Relaxed structures from a DFT study of these cases:
- an O vacancy with added NH near the interface of SiO2 on relaxed Si0.25Ge0.75(001)
- an O vacancy near the interface of SiO2 on relaxed Si0.25Ge0.75(001)

They can include metastable forms and reference structures, such as a clean host or a free molecule. Learned potentials proposed many of the starting structures, and made any amorphous part.

A periodic cell (Ge70H5NO71Si66), relaxed in r2SCAN:
213
Lattice="11.2212 0 0 0 11.2212 0 0.0683 0.5976 30.4881" pbc="T T T"
O 10.574 5.559 0.101
O 11.132 0.322 0.342
O 3.57 11.127 0.433
Ge 6.672 1.175 0.5
Ge 1.668 7.423 0.475
O 5.366 9.299 0.462
Si 4.791 4.814 0.702
Si 6.676 6.376 0.712
Si 0.966 1.49 0.805
Si 10.078 10.376 0.814
Si 9.633 4.49 0.886
Si 5.881 8.366 1.712
Si 2.757 0.378 1.81
Ge 5.665 2.937 1.924
Ge 2.903 5.812 1.859
Ge 0.094 8.646 1.948
Ge 8.341 0.186 2.026
Ge 11.047 3.035 2.105
Ge 8.305 5.749 2.312
Ge 4.168 1.603 3.321
Ge 1.453 4.407 3.324
Ge 4.294 7.26 3.275
Ge 7.044 9.818 3.316
Ge 1.576 10.026 3.304
Ge 9.856 7.272 3.409
Ge 9.706 1.595 3.512
Ge 7.008 4.193 3.582
Ge 0.033 0.135 4.739
Si 2.823 3.006 4.748
Si 2.909 8.622 4.733
Ge 5.582 11.305 4.681
Ge 5.563 5.745 4.784
Ge 0.025 5.786 4.767
Si 8.474 8.611 4.817
Si 8.432 2.94 4.981
Ge 1.431 1.596 6.125
Ge 1.467 7.224 6.114
Ge 7.056 7.168 6.135
Si 4.223 9.972 6.147
Ge 6.99 1.487 6.181
Si 4.17 4.363 6.166
Si 9.854 4.382 6.194
Si 9.851 9.979 6.163
Ge 2.839 0.157 7.536
Ge 5.582 2.96 7.545
Ge 5.627 8.595 7.532
Ge 0.022 2.984 7.561
Ge 2.813 5.774 7.554
Ge 8.451 5.764 7.57
Ge 0.023 8.595 7.552
Ge 8.457 11.345 7.573
Ge 4.197 1.579 9.002
Ge 9.834 1.576 8.985
Ge 7.044 4.33 8.978
Ge 1.43 4.362 8.996
Ge 4.216 7.197 8.967
Ge 9.821 7.198 8.993
Ge 1.446 9.974 8.992
Ge 7.044 9.954 8.991
Si 2.835 2.996 10.388
Si 8.462 2.966 10.379
Ge 11.202 5.741 10.39
Ge 5.603 5.752 10.367
Si 2.85 8.586 10.383
Si 8.426 8.59 10.384
Ge 5.629 11.38 10.396
Ge 11.237 11.376 10.407
Ge 1.435 7.159 11.741
Si 4.231 9.965 11.749
Si 9.795 9.964 11.733
Ge 1.456 1.612 11.789
Ge 7.074 1.596 11.789
Si 9.813 4.328 11.771
Si 4.202 4.368 11.755
Ge 7.021 7.183 11.758
Ge 8.414 5.726 13.132
Ge 11.172 8.55 13.077
Ge 2.899 11.389 13.145
Ge 11.235 3.007 13.21
Ge 5.647 3.06 13.153
Ge 2.805 5.715 13.181
Ge 5.579 8.572 13.179
Ge 8.473 11.358 13.188
Ge 1.377 9.966 14.412
Ge 9.834 7.086 14.537
Ge 4.338 1.607 14.572
Ge 9.831 1.606 14.628
Ge 4.112 7.189 14.604
Ge 7.079 9.901 14.59
Ge 1.445 4.34 14.719
Ge 6.984 4.476 14.672
Si 8.519 8.505 15.944
Si 2.653 8.599 15.902
Si 2.89 2.879 16.041
Si 8.418 3.036 15.97
Ge 0.073 11.355 15.952
Ge 5.755 11.366 15.996
Ge 11.24 5.824 16.118
Ge 5.548 5.957 16.115
Ge 3.761 10.372 17.02
Si 2.037 0.868 17.118
Si 10.311 9.515 17.113
Si 0.833 7.836 17.248
Si 7.224 1.558 17.325
Si 4.286 4.308 17.371
Si 7.028 7.419 17.441
Ge 9.874 4.244 17.471
H 10.896 3.205 17.961
O 8.442 0.914 18.261
O 6.452 8.645 18.425
Si 5.565 2.667 18.536
O 3.325 5.09 18.498
H 3.946 10.014 18.491
N 7.498 6.247 18.602
O 9.886 9.939 18.654
O 1.864 0.817 18.78
O 1.023 7.695 18.896
O 4.379 1.602 18.954
Si 8.857 5.481 19.266
H 6.766 6.274 19.312
Si 9.016 11.103 19.368
Si 2.949 1.582 19.711
O 0.923 5.211 19.66
Si 2.417 4.628 19.761
O 9.956 6.577 19.784
O 2.319 3.046 19.861
O 6.237 3.14 19.938
Si 6.636 9.22 19.936
Si 0.336 6.69 19.966
O 7.703 10.426 20.044
O 9.982 0.636 20.452
O 5.198 9.742 20.502
O 8.228 4.727 20.587
Si 6.751 4.206 21.016
O 5.648 5.409 21.034
O 7.121 8.049 20.979
O 3.21 0.974 21.17
O 3.037 5.129 21.155
O 4.039 7.509 21.258
O 0.692 7.156 21.468
Si 4.282 5.972 21.699
Si 4.429 9.007 21.736
Si 10.567 11.483 21.928
O 10.081 9.959 22.14
O 3.113 9.812 22.199
O 0.957 11.483 22.18
O 6.838 3.456 22.423
Si 2.564 11.339 22.367
Si 6.942 8.02 22.596
O 5.548 8.815 22.924
O 9.891 1.243 23.016
O 6.905 6.502 23.144
Si 0.531 6.904 23.051
O 4.265 5.822 23.309
O 8.171 8.694 23.349
O 11.045 5.487 23.37
Si 9.694 9.152 23.472
O 10.779 8.003 23.703
O 3.111 0.639 23.799
O 1.962 6.987 23.78
Si 6.574 3.049 23.955
O 5.188 2.249 24.109
O 9.847 3.469 24.338
O 7.722 2.004 24.398
Si 9.335 1.96 24.352
Si 3.235 6.291 24.474
Si 10.149 5.005 24.627
Si 7.192 5.946 24.647
O 6.59 4.442 24.805
O 8.794 5.869 24.811
O 9.703 10.087 24.755
Si 4.073 1.372 24.881
O 2.816 4.993 25.324
O 3.947 7.377 25.43
O 9.846 1.229 25.705
O 3.157 2.412 25.703
O 6.547 7.01 25.699
O 4.755 11.568 25.949
O 10.984 5.146 25.996
Si 10.25 10.913 25.989
O 0.641 10.779 26.116
Si 3.214 3.861 26.397
Si 5.201 7.588 26.433
O 5.223 9.15 26.876
O 4.658 4.161 27.056
Si 4.515 10.577 27.223
O 9.591 10.293 27.334
O 2.91 10.428 27.397
Si 1.431 11.03 27.514
O 2.181 3.857 27.615
Si 10.732 5.083 27.584
O 1.331 1.382 27.824
O 5.013 6.69 27.768
O 9.226 5.587 27.928
O 10.939 3.563 28.149
Si 5.24 5.14 28.198
O 6.804 4.742 28.32
O 0.578 6.103 28.266
Si 1.177 2.877 28.39
Si 10.294 9.755 28.688
O 0.633 10.229 28.676
O 5.054 11.168 28.652
O 10.33 8.157 28.871
Si 8.07 5.428 29.046
Si 0.174 7.084 29.497
O 4.519 4.95 29.634
H 7.427 2.319 29.742
O 7.527 6.826 29.715
O 9.481 10.401 29.92
O 1.563 2.858 29.952
O 8.671 4.476 30.233
Si 5.1 11.342 30.288
H 2.742 9.042 30.434

A periodic cell (Ge70H5NO71Si66, charge -2), relaxed in r2SCAN:
213
Lattice="11.2212 0 0 0 11.2212 0 0.0683 0.5976 30.4881" pbc="T T T"
O 10.541 5.559 0.07
O 11.102 0.32 0.321
O 3.556 11.113 0.406
Ge 6.663 1.151 0.513
Ge 1.655 7.412 0.497
O 5.352 9.275 0.459
Si 4.798 4.805 0.714
Si 6.676 6.365 0.693
Si 0.951 1.469 0.8
Si 10.069 10.365 0.832
Si 9.627 4.479 0.882
Si 5.892 8.34 1.705
Si 2.744 0.364 1.793
Ge 5.657 2.923 1.921
Ge 2.902 5.796 1.863
Ge 8.334 0.169 2.038
Ge 0.09 8.648 1.96
Ge 11.044 3.026 2.096
Ge 8.293 5.735 2.303
Ge 4.145 1.595 3.308
Ge 1.445 4.395 3.329
Ge 4.301 7.247 3.27
Ge 7.031 9.794 3.317
Ge 1.586 10.023 3.304
Ge 9.845 7.263 3.411
Ge 9.703 1.588 3.516
Ge 6.998 4.177 3.58
Ge 0.035 0.131 4.74
Ge 5.584 0.093 4.662
Si 2.82 3.004 4.742
Si 2.922 8.616 4.733
Ge 5.565 5.737 4.785
Ge 0.029 5.782 4.762
Si 8.466 8.605 4.818
Si 8.432 2.936 4.986
Ge 1.435 1.593 6.128
Ge 1.47 7.226 6.106
Ge 7.057 7.159 6.143
Si 4.24 9.973 6.141
Ge 6.987 1.479 6.183
Si 4.166 4.357 6.162
Si 9.865 4.374 6.195
Si 9.846 9.975 6.157
Ge 2.851 0.149 7.537
Ge 5.584 2.962 7.548
Ge 2.828 5.784 7.539
Ge 5.647 8.605 7.521
Ge 0.037 2.991 7.563
Ge 8.464 5.759 7.574
Ge 0.023 8.595 7.551
Ge 8.472 11.352 7.561
Ge 4.201 1.582 9.01
Ge 9.844 1.577 8.983
Ge 7.053 4.33 8.983
Ge 1.449 4.375 8.995
Ge 4.234 7.204 8.959
Ge 9.827 7.201 9.006
Ge 1.455 9.97 8.996
Ge 7.063 9.961 8.988
Si 2.853 3.009 10.397
Si 8.48 2.973 10.378
Ge 5.622 5.761 10.368
Ge 11.219 5.755 10.396
Si 2.871 8.595 10.381
Si 8.441 8.602 10.393
Ge 0.04 11.386 10.403
Ge 5.65 11.392 10.396
Ge 1.461 7.171 11.744
Si 4.242 9.981 11.744
Si 9.831 9.968 11.737
Ge 1.467 1.625 11.792
Ge 7.091 1.609 11.796
Si 9.821 4.348 11.769
Si 4.232 4.371 11.767
Ge 7.039 7.191 11.764
Ge 8.433 5.738 13.148
Ge 11.199 8.554 13.095
Ge 2.928 11.417 13.131
Ge 0.032 3.035 13.207
Ge 5.684 3.078 13.173
Ge 2.834 5.725 13.184
Ge 5.603 8.599 13.173
Ge 8.511 11.382 13.181
Ge 1.405 9.994 14.413
Ge 4.364 1.618 14.581
Ge 9.861 1.632 14.64
Ge 9.857 7.092 14.569
Ge 4.123 7.229 14.596
Ge 7.118 9.925 14.58
Ge 1.467 4.359 14.725
Ge 7.01 4.487 14.716
Si 8.544 8.526 15.94
Si 2.668 8.627 15.913
Si 2.916 2.895 16.04
Si 8.456 3.053 16.008
Ge 0.104 11.376 15.967
Ge 5.8 11.384 15.995
Ge 5.553 5.992 16.095
Ge 0.044 5.835 16.155
Ge 3.804 10.392 17.022
Si 2.078 0.884 17.129
Si 10.333 9.528 17.108
Si 7.249 1.561 17.339
Si 0.846 7.866 17.253
Si 4.279 4.343 17.363
Si 7.071 7.42 17.425
Ge 9.975 4.188 17.527
H 11.012 3.135 17.965
O 8.463 0.962 18.328
H 6.944 5.344 18.275
N 7.602 6.108 18.403
Si 5.593 2.716 18.503
O 3.307 5.112 18.509
O 6.606 8.631 18.478
H 4.003 10.041 18.497
O 9.917 9.964 18.658
O 1.915 0.842 18.801
O 1.063 7.759 18.916
O 4.417 1.698 19.046
Si 8.931 5.482 19.27
Si 9.061 11.123 19.386
Si 2.96 1.643 19.737
O 0.906 5.273 19.697
O 9.948 6.68 19.725
O 6.362 3.271 19.832
Si 2.397 4.667 19.769
O 2.275 3.085 19.893
Si 0.33 6.767 19.957
Si 6.735 9.21 19.975
O 7.777 10.434 20.11
O 10.043 0.642 20.474
O 5.282 9.728 20.519
O 8.278 4.83 20.638
Si 6.792 4.281 20.996
O 7.209 8.042 21.022
O 5.643 5.425 21.059
O 3.206 1.033 21.206
O 3.024 5.16 21.169
O 4.045 7.526 21.27
O 0.638 7.224 21.48
Si 4.282 5.988 21.704
Si 4.483 9.009 21.736
Si 10.601 11.473 21.946
O 3.181 9.837 22.192
O 10.06 9.969 22.176
O 0.986 11.426 22.208
O 6.843 3.454 22.375
Si 2.596 11.345 22.376
Si 6.979 7.996 22.622
O 5.584 8.793 22.939
O 9.964 1.26 23.036
Si 0.521 6.944 23.059
O 6.926 6.474 23.155
O 4.269 5.838 23.319
O 11.02 5.532 23.37
O 8.191 8.652 23.42
Si 9.695 9.169 23.516
O 3.125 0.629 23.822
O 1.965 6.993 23.767
O 10.813 8.053 23.766
Si 6.595 3.037 23.905
O 5.217 2.223 24.078
O 7.75 1.995 24.344
Si 9.363 1.975 24.349
O 9.856 3.49 24.335
Si 3.229 6.296 24.474
Si 10.153 5.026 24.637
Si 7.192 5.923 24.659
O 6.609 4.411 24.785
O 9.667 10.131 24.777
Si 4.102 1.373 24.88
O 8.792 5.87 24.852
O 2.8 4.994 25.315
O 3.929 7.374 25.449
O 9.853 1.264 25.722
O 3.197 2.429 25.691
O 6.524 6.979 25.702
O 11.007 5.158 25.993
Si 10.244 10.943 26.008
O 4.784 11.576 25.955
O 0.634 10.784 26.107
Si 3.225 3.873 26.393
Si 5.192 7.58 26.442
O 5.233 9.148 26.855
O 4.667 4.197 27.037
Si 4.524 10.572 27.219
O 9.594 10.328 27.355
O 2.914 10.418 27.355
Si 1.44 11.027 27.5
O 2.2 3.85 27.614
Si 10.746 5.078 27.582
O 1.359 1.382 27.794
O 5.012 6.702 27.787
O 9.234 5.566 27.911
O 10.954 3.548 28.118
Si 5.248 5.148 28.209
O 6.812 4.744 28.297
O 0.592 6.089 28.27
Si 1.19 2.868 28.384
O 5.049 11.148 28.648
Si 10.306 9.754 28.696
O 0.644 10.238 28.667
O 10.354 8.152 28.82
Si 8.08 5.416 29.038
Si 0.18 7.083 29.496
O 4.527 4.936 29.634
H 7.411 2.281 29.741
O 7.541 6.817 29.691
O 1.556 2.839 29.943
O 9.487 10.366 29.934
O 8.675 4.455 30.216
Si 5.097 11.323 30.296
H 2.724 9.022 30.427

A periodic cell (Ge70H5NO71Si66), relaxed in r2SCAN:
213
Lattice="11.2212 0 0 0 11.2212 0 0.0683 0.5976 30.4881" pbc="T T T"
O 10.574 5.572 0.13
O 11.124 0.313 0.356
O 3.579 11.135 0.426
Ge 6.677 1.18 0.496
Ge 1.673 7.426 0.48
O 5.371 9.307 0.465
Si 4.795 4.823 0.704
Si 6.68 6.386 0.715
Si 0.961 1.483 0.799
Si 10.074 10.365 0.825
Si 9.628 4.495 0.894
Si 5.882 8.374 1.715
Si 2.761 0.381 1.803
Ge 5.67 2.942 1.922
Ge 2.907 5.818 1.865
Ge 8.339 0.189 2.028
Ge 0.1 8.645 1.956
Ge 11.05 3.036 2.101
Ge 8.303 5.755 2.321
Ge 4.169 1.611 3.319
Ge 1.455 4.412 3.323
Ge 4.295 7.268 3.279
Ge 7.043 9.827 3.321
Ge 1.581 10.032 3.304
Ge 9.857 7.277 3.415
Ge 9.708 1.6 3.511
Ge 7.006 4.198 3.586
Ge 0.035 0.142 4.737
Ge 5.581 0.094 4.683
Si 2.825 3.014 4.75
Si 2.913 8.63 4.736
Ge 0.027 5.79 4.769
Ge 5.564 5.754 4.785
Si 8.476 8.621 4.819
Si 8.435 2.947 4.981
Ge 1.432 1.604 6.123
Ge 1.468 7.234 6.114
Ge 7.056 7.178 6.135
Ge 6.992 1.498 6.184
Si 4.173 4.376 6.17
Si 9.856 4.389 6.195
Si 4.224 9.982 6.15
Si 9.854 9.99 6.165
Ge 2.839 0.168 7.535
Ge 5.588 2.973 7.549
Ge 5.631 8.607 7.533
Ge 0.024 2.991 7.56
Ge 2.813 5.786 7.556
Ge 8.453 5.775 7.566
Ge 0.023 8.604 7.553
Ge 8.458 11.354 7.574
Ge 4.197 1.59 8.998
Ge 9.833 1.59 8.986
Ge 1.43 4.373 8.992
Ge 7.051 4.35 8.982
Ge 4.219 7.212 8.968
Ge 9.817 7.211 8.993
Ge 1.447 9.987 8.991
Ge 7.048 9.964 8.995
Si 2.84 3.011 10.383
Si 8.468 2.982 10.383
Ge 5.61 5.775 10.372
Ge 11.199 5.751 10.382
Si 2.849 8.602 10.381
Si 8.425 8.598 10.393
Ge 5.634 11.398 10.391
Ge 11.227 11.378 10.405
Ge 1.429 7.17 11.727
Si 4.249 9.975 11.743
Si 9.792 9.974 11.746
Ge 1.45 1.632 11.776
Ge 7.075 1.615 11.784
Si 4.211 4.379 11.751
Si 9.812 4.359 11.777
Ge 7.022 7.201 11.779
Ge 11.161 8.535 13.077
Ge 2.866 11.379 13.115
Ge 11.225 2.998 13.212
Ge 5.67 3.094 13.153
Ge 2.818 5.739 13.158
Ge 8.406 5.734 13.152
Ge 5.582 8.602 13.202
Ge 8.46 11.377 13.185
Ge 1.375 9.953 14.404
Ge 4.359 1.623 14.556
Ge 9.803 1.624 14.644
Ge 9.813 7.108 14.559
Ge 4.101 7.203 14.606
Ge 7.08 9.947 14.617
Ge 1.425 4.43 14.724
Ge 6.989 4.488 14.712
Si 2.631 2.648 15.814
Si 2.641 8.597 15.914
Ge 0.047 11.334 15.908
Si 8.441 3.067 16.027
Si 8.501 8.535 15.952
Ge 5.748 11.411 16.046
Ge 5.593 6.032 16.079
Ge 11.184 5.826 16.166
Ge 3.776 10.35 17.039
Si 2 0.772 17.125
Si 10.288 9.524 17.107
Si 0.811 7.845 17.26
Si 7.177 1.65 17.393
Si 7.114 7.342 17.451
Ge 9.95 4.176 17.561
H 11.051 3.113 17.807
Si 4.695 4.983 18.033
O 3.035 4.724 18.239
O 8.344 0.948 18.346
N 7.607 6.03 18.293
O 6.563 8.584 18.438
H 3.967 10.031 18.519
O 9.89 10.018 18.626
Si 5.6 2.866 18.682
O 1.845 0.853 18.764
O 4.242 1.942 18.872
O 1.013 7.699 18.901
H 4.965 6.08 18.982
Si 8.828 5.498 19.237
Si 8.991 11.12 19.403
Si 2.884 1.666 19.715
Si 2.279 4.553 19.678
O 0.823 5.218 19.653
O 9.905 6.64 19.765
Si 0.279 6.712 19.969
Si 6.689 9.135 19.951
O 2.085 3.012 20.06
O 6.34 2.984 20.128
O 7.743 10.357 20.097
O 9.973 0.647 20.478
O 5.232 9.67 20.471
O 8.283 4.738 20.593
O 3.115 5.183 20.889
O 7.144 7.976 21.014
O 3.283 0.932 21.084
Si 6.86 4.169 21.102
O 5.703 5.295 21.166
O 4.111 7.475 21.36
O 0.677 7.164 21.467
Si 4.307 5.903 21.67
Si 4.48 8.998 21.75
Si 10.604 11.499 21.937
O 1.007 11.517 22.132
O 3.153 9.813 22.178
O 10.142 9.97 22.167
Si 2.617 11.347 22.313
O 7.059 3.472 22.534
Si 6.958 8.011 22.627
O 5.609 8.889 22.937
O 9.938 1.242 23.049
Si 0.554 6.92 23.056
O 6.824 6.524 23.241
O 4.148 5.633 23.259
O 8.227 8.645 23.344
O 11.084 5.496 23.378
Si 9.728 9.153 23.485
O 3.172 0.673 23.735
O 10.824 8.02 23.738
O 1.99 7.009 23.776
Si 6.662 3.049 24.029
O 5.272 2.238 24.116
Si 9.404 1.957 24.396
O 9.924 3.462 24.37
Si 3.245 6.257 24.447
O 7.794 2.004 24.523
Si 10.186 5.01 24.629
Si 7.212 5.943 24.706
Si 4.113 1.386 24.849
O 8.819 5.858 24.784
O 9.687 10.089 24.77
O 6.611 4.44 24.888
O 4.064 7.34 25.323
O 2.791 5.038 25.391
O 3.184 2.438 25.646
O 9.95 1.222 25.734
O 6.63 7 25.805
O 4.739 11.567 25.942
O 11 5.181 26.01
Si 10.279 10.887 26.001
O 0.665 10.694 26.13
Si 3.216 3.859 26.396
Si 5.229 7.575 26.423
O 5.221 9.14 26.862
O 4.656 4.14 27.075
Si 4.523 10.57 27.215
O 9.605 10.289 27.35
O 2.925 10.408 27.429
Si 1.44 10.994 27.525
O 2.182 3.814 27.61
Si 10.737 5.079 27.589
O 1.313 1.352 27.802
O 4.959 6.684 27.753
O 9.232 5.588 27.936
O 10.931 3.547 28.131
Si 5.226 5.145 28.198
O 6.795 4.769 28.327
O 0.588 6.075 28.301
Si 1.163 2.846 28.372
O 5.074 11.164 28.644
Si 10.301 9.742 28.701
O 0.642 10.215 28.704
O 10.339 8.143 28.874
Si 8.068 5.442 29.047
Si 0.18 7.075 29.511
O 4.514 4.959 29.642
H 7.439 2.329 29.746
O 7.534 6.844 29.721
O 1.547 2.83 29.936
O 9.481 10.378 29.936
O 8.666 4.49 30.239
Si 5.108 11.345 30.278
H 2.748 9.046 30.445

A periodic cell (Ge70H5NO71Si66), relaxed in HSE06:
213
Lattice="11.2212 0 0 0 11.2212 0 0.0683 0.5976 30.4881" pbc="T T T"
O 10.561 5.577 0.118
O 11.132 0.315 0.366
Ge 6.675 1.172 0.504
Ge 1.668 7.421 0.489
O 5.372 9.294 0.471
O 3.581 11.119 0.454
Si 4.796 4.824 0.724
Si 6.68 6.377 0.738
Si 0.967 1.485 0.802
Si 10.082 10.37 0.828
Si 9.633 4.499 0.901
Si 5.882 8.368 1.724
Si 2.758 0.382 1.817
Ge 5.669 2.935 1.929
Ge 2.904 5.816 1.877
Ge 8.341 0.186 2.033
Ge 0.099 8.644 1.964
Ge 11.056 3.039 2.108
Ge 8.309 5.752 2.336
Ge 4.168 1.609 3.329
Ge 1.458 4.408 3.336
Ge 4.295 7.268 3.286
Ge 7.048 9.818 3.326
Ge 1.58 10.033 3.314
Ge 9.861 7.278 3.426
Ge 9.709 1.599 3.515
Ge 7.007 4.189 3.592
Ge 0.035 0.14 4.744
Si 2.914 8.63 4.743
Ge 5.584 11.308 4.684
Si 2.828 3.01 4.759
Ge 5.565 5.749 4.788
Ge 0.029 5.787 4.777
Si 8.477 8.615 4.83
Si 8.437 2.942 4.989
Ge 1.433 1.599 6.132
Ge 1.472 7.229 6.12
Ge 7.058 7.17 6.143
Ge 6.993 1.489 6.186
Si 4.173 4.368 6.172
Si 9.857 4.385 6.2
Si 4.227 9.978 6.154
Si 9.855 9.986 6.17
Ge 2.843 0.161 7.543
Ge 5.587 2.965 7.548
Ge 5.63 8.599 7.536
Ge 0.025 2.989 7.566
Ge 2.818 5.778 7.56
Ge 8.455 5.766 7.576
Ge 0.026 8.601 7.557
Ge 8.461 11.349 7.578
Ge 4.2 1.585 9.008
Ge 9.838 1.581 8.991
Ge 7.048 4.334 8.984
Ge 1.434 4.367 9.001
Ge 4.22 7.203 8.973
Ge 9.824 7.204 8.999
Ge 1.451 9.978 8.999
Ge 7.048 9.958 8.996
Si 2.839 3.002 10.394
Si 8.467 2.971 10.383
Ge 11.206 5.747 10.395
Ge 5.607 5.758 10.37
Si 2.855 8.592 10.388
Si 8.43 8.595 10.39
Ge 5.634 11.385 10.4
Ge 11.242 11.382 10.411
Ge 1.44 7.165 11.745
Si 9.8 9.97 11.734
Ge 1.461 1.617 11.794
Ge 7.079 1.601 11.792
Si 9.816 4.334 11.772
Si 4.206 4.374 11.758
Ge 7.024 7.189 11.763
Si 4.236 9.969 11.751
Ge 8.419 5.73 13.134
Ge 11.176 8.557 13.079
Ge 2.905 11.392 13.148
Ge 11.238 3.015 13.211
Ge 5.651 3.066 13.152
Ge 2.811 5.721 13.184
Ge 5.581 8.579 13.184
Ge 8.478 11.362 13.189
Ge 1.383 9.97 14.415
Ge 9.837 7.095 14.539
Ge 4.343 1.611 14.571
Ge 9.833 1.612 14.628
Ge 4.113 7.198 14.612
Ge 7.086 9.907 14.592
Ge 1.448 4.35 14.72
Ge 6.988 4.48 14.673
Si 8.523 8.511 15.946
Si 2.652 8.607 15.911
Ge 0.082 11.365 15.945
Si 2.894 2.885 16.031
Si 8.422 3.039 15.971
Ge 5.761 11.375 15.994
Ge 11.241 5.833 16.117
Ge 5.557 5.961 16.116
Ge 3.765 10.386 17.018
Si 2.046 0.882 17.11
Si 10.316 9.528 17.109
Si 7.225 1.567 17.328
Si 0.827 7.844 17.253
Si 4.287 4.309 17.359
Si 7.038 7.42 17.445
Ge 9.883 4.245 17.466
H 10.903 3.204 17.958
O 8.43 0.931 18.278
O 6.46 8.642 18.426
Si 5.558 2.675 18.527
O 3.325 5.085 18.483
H 3.954 10.031 18.491
N 7.51 6.252 18.605
O 9.889 9.967 18.642
O 1.865 0.843 18.769
O 4.374 1.61 18.937
O 1.009 7.696 18.899
Si 8.863 5.474 19.265
H 6.789 6.292 19.323
Si 9.017 11.114 19.372
Si 2.952 1.595 19.705
O 0.935 5.215 19.655
Si 2.429 4.637 19.754
O 9.961 6.559 19.799
O 2.333 3.058 19.871
O 6.213 3.157 19.928
Si 6.641 9.222 19.932
Si 0.338 6.685 19.971
O 7.711 10.421 20.039
O 9.979 0.638 20.463
O 5.203 9.747 20.49
O 8.225 4.709 20.571
Si 6.748 4.204 21.01
O 7.118 8.058 20.98
O 3.055 5.153 21.136
O 5.66 5.416 21.053
O 3.218 0.984 21.16
O 4.061 7.524 21.275
O 0.692 7.144 21.474
Si 4.292 5.985 21.704
Si 4.443 9.026 21.735
Si 10.582 11.497 21.934
O 3.128 9.832 22.194
O 10.109 9.976 22.162
O 0.971 11.503 22.172
O 6.84 3.443 22.409
Si 2.575 11.356 22.361
Si 6.946 8.043 22.597
O 5.564 8.854 22.92
O 9.914 1.257 23.024
Si 0.529 6.902 23.057
O 6.896 6.532 23.155
O 4.249 5.825 23.31
O 8.182 8.71 23.333
O 11.041 5.49 23.382
Si 9.703 9.159 23.478
O 10.778 8.004 23.701
O 3.121 0.654 23.794
O 1.955 6.987 23.794
Si 6.584 3.049 23.943
O 5.216 2.225 24.105
O 7.747 2.03 24.394
Si 9.356 1.965 24.361
O 9.892 3.463 24.373
Si 3.231 6.295 24.48
Si 10.15 5.009 24.64
Si 7.182 5.95 24.644
O 6.575 4.448 24.78
O 8.781 5.848 24.803
O 9.695 10.069 24.775
Si 4.088 1.373 24.879
O 2.824 5.001 25.338
O 3.951 7.379 25.431
O 9.842 1.215 25.709
O 3.189 2.429 25.695
O 6.544 7.004 25.706
O 10.969 5.184 26.012
Si 10.243 10.903 26
O 4.75 11.566 25.955
O 0.633 10.765 26.121
Si 3.224 3.867 26.405
Si 5.201 7.59 26.436
O 5.22 9.151 26.875
O 4.655 4.173 27.083
Si 4.511 10.575 27.227
O 9.589 10.296 27.35
O 2.907 10.427 27.396
Si 1.428 11.025 27.511
O 2.18 3.845 27.61
Si 10.726 5.087 27.596
O 1.327 1.378 27.805
O 5.016 6.699 27.772
O 9.223 5.585 27.954
O 10.938 3.559 28.131
Si 5.24 5.156 28.218
O 6.8 4.751 28.346
O 0.574 6.091 28.291
Si 1.171 2.868 28.378
Si 10.299 9.755 28.696
O 0.635 10.234 28.679
O 5.046 11.158 28.66
O 10.343 8.159 28.869
Si 8.068 5.431 29.071
Si 0.171 7.083 29.509
H 7.428 2.319 29.744
O 4.521 4.981 29.654
O 7.526 6.826 29.743
O 1.547 2.84 29.939
O 9.493 10.391 29.935
O 8.67 4.48 30.255
Si 5.101 11.334 30.295
H 2.743 9.037 30.445
